DFT results

PET-OMat-S (machine-learned potential) run on Ga5Al2N7 (Imm2, no. 44) finished: compression modulus = 173 GPa
PET-OMat-S (machine-learned potential) run on AlGaGe4Sb2 (I-4) finished: compression modulus = 47 GPa